Within RPBE, Si dangling bond back-bonded to two Si and one O near the HfSiO₄/Si(001) interface (0.6 Å into the Si from interface 2, the lower (001) face of Si against HfSiO4, total charge 0, reaction: Si• + HCl → Si-Cl + H) (remark: one path at one site in one model; the released atom ends up bonded, not free; an end point may not be fully relaxed; the path dips below its end; not checked against measurements) is found to have a reaction energy (final less initial state) of -0.27 eV.
nitrogen vacancy (V_N) in the vicinity of the HfO₂/GaN(0001) interface (GaN (0001) Ga-face against HfO₂, interface 1, 1.5 Å into GaN, site bonded to 4 Ga) was studied in hybrid DFT (HSE06) (remark: one site in one model; one charge is only metastable; not converged with the cell's size; this method missed its lab check; includes rebonding), where its vertical level above valence band of GaN (charge -2 to -1) equals 2.86 eV, its relaxation energy after the vertical transition (charge -2 to -1) equals 0.96 eV and its mass-weighted displacement ΔQ between the charge states (-1/-2) equals 19.0 amu^½ Å.
Se-substituted BAs (F-43m, As-site dopant fraction 6.25%, dopant concentration 2.3×10²¹ cm⁻³) (periodic dopants in the neutral charge state, lattice vectors of the r2SCAN-relaxed undoped host, spin-orbit effects omitted) was studied in LAK on r2SCAN geometries (remark: not checked against measurements), where its Fermi level above the conduction band edge (undoped host with as many electrons in rigid bands) equals 0.436 eV and its density of states at the Fermi level (undoped host with as many electrons in rigid bands) equals 9.3e+21 per eV per cm³.
The etch step *RuO2F + *F → RuO2F2(g) (the Ru is an adatom, and takes F from the terrace) on Ru(10-10) with 1.1×10¹⁴ F/cm² on its terrace (surface unit cell of 0.92 nm²) was studied in RPBE//r2SCAN+rVV10 (remark: not checked against measurements; its electronic state is in doubt; r2SCAN+rVV10's magnetism here may be an artefact), where its desorption energy of the gaseous product equals 3.73 eV and its desorption energy of the gaseous product (from its lowest adsorbed form found) equals 4.68 eV.
Within rev-vdW-DF2//r2SCAN+rVV10, the etch step H(g) → H (on the site's own Ge), with the surface's Ge-Ge (the named bond) parted (the first reaction of H• near the Ge-Ge back bond of (*Ge)2GeH2; once the site has reacted with 1 H2) on Ge(111), with one H on each top Ge atom (1.25 nm² cell) (remark: not checked against measurements) is found to have a reaction energy (from the separated reactants to the product) of -1.48 eV.
SiH₂Cl₂* → SiHCl₂* + H* on Co/Si-terminated CoSi(100) with 3.4 preadsorbed CO per nm² (1.17 nm² surface supercell) was studied in r2SCAN+rVV10//rev-vdW-DF2 (remark: not checked against measurements; the slab's lower magnetic state isn't used), where its reaction energy (each species adsorbed separately) equals -0.02 eV.
B on Mg's site next to a vacancy of O in MgO (space group Fm-3m) (charge 0, spin 1/2, about Cs symmetry, nucleus: O with 5 Mg at 1.98 to 2.06 Å, 2.75 Å from the atom with the most spin) was studied in PBEsol on HSE06 geometries, where its isotropic ¹⁷O hyperfine coupling a equals -15.2 MHz, its axial ¹⁷O hyperfine coupling b (A∥ = a + 2b) equals -2.48 MHz, its quadrupole coupling eQVzz/h of ¹⁷O equals 1.16 MHz and its net spin on the atom (in its Voronoi cell) equals 0.021 electrons.
The reaction I* + H* → HI(g) (recombinative desorption) at two neighbouring top atoms (Ge-I and Sn-H) on otherwise H-passivated Ge(111) surface (surface cell area 1.25 nm²) was studied in RPBE//r2SCAN+rVV10 (remark: not checked against measurements), where its reaction energy (to the separated products) equals 1.43 eV.
Ga_As-Cu_Ga in cubic gallium arsenide (charge -2, atom: As with 1 Cu at 2.33 Å and 3 Ga at 2.43 to 2.45 Å, 2.3 Å from the defect) was studied in r2SCAN ΔSCF (remark: such values missed their lab check; one k-point can split like atoms by about 0.3 eV), where its core-level As 3d binding-energy shift (relative to the perfect crystal) equals -0.78 eV, its initial-state part of the As 3d shift (relative to the perfect crystal) equals -0.75 eV and its final-state (screening) part of the As 3d shift (relative to the perfect crystal) equals -0.03 eV.
A Sb atom (in C4H12N2Sb; bonded to 2 N, and to O of the surface) of the adsorbed product of the step O-H* + Sb(NMe2)3 → O-Sb(NMe2)2* + HNMe2 on silanol-terminated SiO₂ (α-cristobalite, (101) face) with 4.9 single ≡Si–OH sites per nm² (surface concentration Γ = 0.61 nm⁻²) was studied in r2SCAN on r2SCAN+rVV10 geometries (remark: the product may have lower forms; less sure, as electrons probably drifted into a level that the hole pulls down), where its Bader charge of Sb (with the core hole, counting its charge) equals 2.03 e and its adsorbate's gain of Bader electrons with the core hole (which overstates the charge transfer) equals 0.20.
Within rev-vdW-DF2, the band of the antisymmetric Ge-H stretch of GeH3 bonded to Si (one mode per cell) at the reacting site after the step GeH4(g) → GeH3* + H* (at the two atoms of one dimer (bare Si and bare Si)) on clean Si₀.₅Ge₀.₅(001)(2×1) (2.5 nm² supercell) (remark: not checked against measurements; the product may have lower forms) is found to have an infrared intensity (per cell, field normal to the surface) of 1.4 km/mol.
Within rev-vdW-DF2//r2SCAN+rVV10, the reaction N-AlEt2* + NH3 + NH3 → N-AlEt(NH2)* + C2H6 + NH3 (co-reactant's ligand exchange; following N-H* + AlEt3 → N-AlEt2* + C2H6; the grafted Al is bonded to one N and two NH2 of the surface) on β-Si₃N₄(0001) surface with 6.0 NH₂/nm² and 6.0 NH/nm² (1.50 nm² surface cell) (remark: r2SCAN+rVV10 missed its lab check on barriers) is found to have a transition-state energy (relative to the separated reactants) of 0.01 eV and a reverse barrier (from the adsorbed products) of 1.15 eV.
Within G0W0@ωB97X-D3(BJ)//ωB97X-D3(BJ), gaseous SiH2(NSi2H6) (name: (disilylamido)dihydridosilicon) (remark: not checked against measurements) is found to have a binding energy of occupied level 7 (counted from the highest, with levels of like energy grouped) of 13.7 eV, a binding energy of occupied level 8 (counted from the highest, with levels of like energy grouped) of 14.0 eV, a binding energy of occupied level 9 (counted from the highest, with levels of like energy grouped) of 14.2 eV, a binding energy of occupied level 10 (counted from the highest, with levels of like energy grouped) of 16.8 eV, a binding energy of occupied level 11 (counted from the highest, with levels of like energy grouped) of 18.4 eV and a binding energy of occupied level 12 (counted from the highest, with levels of like energy grouped) of 18.7 eV.
Within r2SCAN+rVV10, the 6-cation-layer unsupported (101) slab of anatase TiO₂ (space group I41/amd) ((2×1) slab cell, clean, 2 Sm-for-Ti substitution and 1 V_O per 39 Å² surface unit cell, dopants in the surface cation plane) (remark: not checked against measurements) is found to have a mean effective coordination number of Sm of 5.2, a mean bond length of Sm of 2.292 Å, a mean Bader charge of Sm of 2.16 e, a shortest distance from Sm to Sm of 3.57 Å, a shortest distance from Sm to O vacancy of 0.48 Å and a mean change in the bond vectors far from the dopants of 0.02 Å.
The band of the symmetric C-H stretch of CH3 bonded to S (one mode per cell) at the reacting site after the step OH* + MeSO3H → O3SMe* + H2O on hydroxylated monoclinic HfO2(-111), with 2.3 terminal OH and 2.3 bridging OH per nm² (1.3 nm² cell) was studied in rev-vdW-DF2 (remark: such values missed their lab check in r2SCAN+rVV10; the product may have lower forms), where its harmonic wavenumber equals 2970 cm-1.
Within hybrid DFT (HSE06), Pt_Zr in monoclinic zirconia (net spin moment: 1 μB for charge +1, 0 μB for charge 0) (remark: such values missed their lab check) is found to have an emission width at 0 K (electron capture at charge +1) of 0.52 eV.
Within binary-encounter-Bethe (BEB) theory on G0W0 levels//ωB97X-D3(BJ), gaseous SOF (name: fluorooxosulfur) (remark: not checked against measurements) is found to have an electron energy at the peak of the ionization cross section of 96 eV.
The ligand transfer F* + BBr3 → Br* + BFBr2, which hands Br to a top Al atom (originally bonded to 2 O and 2 F) on fluorinated α-Al2O3(0001), with 10.2 F per nm² (1.37 nm² cell) was studied in RPBE//r2SCAN+rVV10 (remark: r2SCAN+rVV10 missed its lab check on barriers; no saddle was found; the starting site has a lower form), where its overall barrier (largest rise from any state to a later one, desorption included) equals 0.60 eV.
An O atom (bonded to 5 Al at 1.97 to 2.13 Å; 4.7 Å into the amorphous Al2O3 from the electrode's outer plane) in a stack of amorphous Al₂O₃ sandwiched between two Pt(111) electrodes was studied in DFT (r2SCAN) (remark: one small model of the interface), where its Bader charge of O (ground state) equals -1.74 e and its gain of electrons on the atom with a core hole (in the bands within about 1 eV of the Fermi level) equals 0.00.
the fourth transition state in the aqueous cleavage of the Si-O bond of Si(NH2)(OH)2-OSiH3 (a cluster model of silicon oxynitride) by OH⁻ with N(CH3)4⁺ (3 further explicit waters, etchant at 1 mol/L, its parts already together, associative path; at this point: Si-O breaks) was studied in B3LYP-D4/C-PCM, where its Si-O distance (bond to the leaving group) equals 2.464 Å and its magnitude of the imaginary frequency equals 122 cm-1.
Ni on Si's site at the Si core of the 90° Shockley partial in SiC (space group F-43m) (Burgers vector 1/6⟨112⟩, line along ⟨110⟩, glide plane (111), core structure: glide set, with the double-period reconstruction, one defect per 12.3 Å of line) was studied in HSE06 on r2SCAN geometries (remark: not checked against measurements), where its transition level above the bulk valence band (0/-1, in the bulk) equals 0.92 eV.
Within DD-PBE0 on HSE06 geometries, N on O's site next to Zr on La's site in hexagonal La2O3 (space group P-3m1) (charge +3, spin 1/2, on the O site with 4 La at a mean 2.39 Å, about C1 symmetry, nucleus: O with 1 N at 1.36 Å and 5 La at 2.61 to 2.94 Å, 1.36 Å from the atom with the most spin) is found to have an isotropic ¹⁷O hyperfine coupling a of -22.0 MHz, an axial ¹⁷O hyperfine coupling b (A∥ = a + 2b) of -39.6 MHz, a quadrupole coupling eQVzz/h of ¹⁷O of -10.3 MHz and a net spin on the atom (in its Voronoi cell) of 0.228 electrons.
Within transition-state theory with Eckart tunneling on PBE0-D3(BJ)//ωB97X-D3(BJ), the gas-phase proton-transfer reaction Si(CH₃)₃(OH) + H₂O → Si(CH₃)₂(OH)₂ + CH₄ (remark: the same calculation in ωB97M-V missed its lab check on rates) is found to have a log10 of the rate constant in cm³ molecule⁻¹ s⁻¹ (100 °C, high-pressure limit) of -38.1, a log10 of the rate constant in cm³ molecule⁻¹ s⁻¹ (200 °C, high-pressure limit) of -33.3, a log10 of the rate constant in cm³ molecule⁻¹ s⁻¹ (300 °C, high-pressure limit) of -30.0 and a log10 of the rate constant in cm³ molecule⁻¹ s⁻¹ (400 °C, high-pressure limit) of -27.7.
Within r2SCAN+rVV10, a C atom (bonded to 3 H and C) of intact adsorbed BuOH on clean Co(0001) surface (surface concentration Γ = 1.19 nm⁻²) is found to have a shortest bond length C-H of 1.09 Å, a longest bond length C-H of 1.10 Å, a bond length C-C of 1.52 Å and a height above the adsorbate-free surface's top heavy atom of 3.7 Å.
Within DFT (r2SCAN), Clᵢ in tantalum hemicarbide (space group P-3m1, No. 164) (most stable, Cl-for-C kick-out, Cl surrounded by 6 Ta, host C relaxed off lattice sites) is found to have a vibrational energy ħω of Cl in the fixed host (lowest of three modes) of 45 meV, a vibrational energy ħω of Cl in the fixed host (middle of three modes) of 47 meV and a vibrational energy ħω of Cl in the fixed host (highest of three modes) of 48 meV.
Within DFT (r2SCAN), interstitial Ti at the perfect screw dislocation in silicon (space group Fd-3m, No. 227) (Burgers vector 1/2⟨110⟩, line along ⟨110⟩, core structure: glide set, reconstructed with a double period, one defect per 15.4 Å of line) is found to have a distance from Ti to its nearest atom (at the core, charge +1) of 2.49 Å, a Löwdin charge of Ti (at the core, charge +1) of 0.69 e, a Hirshfeld moment of Ti (at the core, charge +1) of 0.64 μB, a distance of its best site from the core's centre (charge +1) of 1.7 Å and an excess Voronoi volume of its best site in the clean core (charge +1) of 2.9 %.
Within hybrid DFT (HSE06), two H at a single O vacancy site in amorphous In Ga oxide with In and Ga in the atomic ratio 1:5 (EF = EC, 8 sampled sites capable of trapping electrons) (remark: a learned potential made the glass; not checked against measurements) is found to have a share of sites whose stable charge is +2 of 75 % and a share of sites whose stable charge is 0 of 25 %.
Within optB88-vdW//rev-vdW-DF2, the reaction Ni(CH2CHCH2)(Cp)* → Ni(CH2CHCH)(Cp)* + H* on Ni/Si-terminated NiSi(010) (axes b < a < c) (remark: the same calculation in rev-vdW-DF2 missed its lab check) is found to have an activation barrier from the adsorbed reactant of 0.86 eV and an energy of the transition state relative to the gas-phase reactant of -1.71 eV.
the gas-phase oxidative addition NbHCp2 + CH3OH → NbH2(CH3O)Cp2 was studied in ωB97X-D3(BJ) (remark: the path may end in a higher isomer of the product), where its Hirshfeld charge on the Nb in the product equals 0.56 e.
A Ga atom (bonded to 4 O; 3.19 Å from the defect) at an O vacancy with one H 2.5 Å away (charge -1; as H on metal; the missing O was bonded to 3 In; the metals nearest to the vacant site are In at 1.6 Å, In at 1.9 Å, In at 2.2 Å, Ga at 3.2 Å and In at 3.5 Å) in amorphous In-Ga oxide (In:Ga = 1:1) was studied in DFT (r2SCAN) (remark: not checked against measurements; a learned potential made the glass; metals trap two of the electrons, and in HSE06 such forms are almost never as stable as charge +1; without the cell's charged background, about 0.2 eV higher per unit of positive charge; with the core hole its sign may differ), where its initial-state Ga 1s binding-energy shift (relative to its element's mean in the defect-free film) equals 0.24 eV and its initial-state Ga 1s binding-energy shift (relative to the same atom without the defect) equals -0.01 eV.
Ir(100): cyclo[CCCHCH(O)CHCH]* → cyclo[CCCHCCH(O)CH]* + H* was studied in optB88-vdW//rev-vdW-DF2 (remark: not checked against measurements), where its reaction energy (each species adsorbed separately) equals 1.04 eV.
Within LAK on r2SCAN geometries, MgZnO₂ (Pmc21) with 6.25% of the Mg sites occupied by Hf (1.3×10²¹ cm⁻³) (ordered alloy, periodically repeated neutral dopants, lattice constants fixed at the undoped r2SCAN values, no SOC) (remark: the same calculation in HSE06 missed its lab check) is found to have a Fermi level above the valence band edge of 4.303 eV, a rise of the absorption edge of 1.476 eV, an optical effective mass of the electrons of 0.603 m_e and a unscreened plasma energy of 2.46 eV.